Within HSE06 hybrid DFT, cubic WCu7 in Fm-3m (at the lattice parameters of WCo7) is found to have a magnetic moment per atom of 0.35 μB/atom. Within DFT-LDA, rhombohedral Ba2MnIn2O6 in R-3m is found to have a magnetic moment per atom of 0.27 μB/atom. Within r2SCAN meta-GGA, CuCrS2 in P63/mmc is found to have a magnetic moment per atom of 0.75 μB/atom. Within DFT (PBEsol), trigonal MnSnCl6 in P312 (at the lattice parameters of MgSnCl6) is found to have a magnetic moment per atom of 0.62 μB/atom. Within r2SCAN meta-GGA, orthorhombic MnAu2In in Pmmm is found to have a magnetic moment per atom of 0.00 μB/atom. FeTi2Si2 in P4/mbm (+1% biaxial strain in the (100) plane) was studied in DFT (PBEsol), where its magnetic moment per atom equals 0.15 μB/atom. Within DFT (PBEsol), trigonal Ba6Cr3O14 in P3 is found to have a magnetic moment per atom of 0.09 μB/atom. Within r2SCAN meta-GGA, orthorhombic Co5Ni in Cmmm (uniaxially strained by +1.6% along [100], zero transverse strain) is found to have a magnetic moment per atom of 1.68 μB/atom. KVHFBr2 in Pmmm was studied in optB88-vdW, where its magnetic moment per atom equals 0.33 μB/atom. Within MS2, orthorhombic TiVO4 in Pmc21 is found to have a magnetic moment per atom of 0.17 μB/atom. Within r2SCAN meta-GGA, tetragonal BaMnNiAs2 in I-4m2 (↑↑↓) is found to have a magnetic moment per atom of 0.20 μB/atom. Within MGGAC, tetragonal U2PtC2 in I4/mmm is found to have a magnetic moment per atom of 0.73 μB/atom.